Calculated properties

Formula; System; Functional; Remark; rms EPR linewidth ΔB_rms (whole pattern, In, Ga and H hyperfine structure) [mT]; Residual In, Ga and H hyperfine-induced ESR width without the dominant nucleus (SD of the full spectrum about its centre) [mT]; Normalized participation ratio of the spin density (~170-atom cell)
amorphous InGaZnO4; "O vacancy holding one H (charge 0; as H on metal; the missing O was bonded to 2 In, 1 Ga and 1 Zn; nearest metals Ga at 2.1 Å, In at 2.2 Å, Zn at 2.3 Å, In at 2.3 Å and Zn at 3.3 Å)"; HSE06 on r2SCAN geometries; "not checked against measurements; a learned potential made the glass; the structure isn't a minimum in HSE06; it may ionize in a larger cell; this form is never the stable one in HSE06"; 725.7; 12.5; 0.026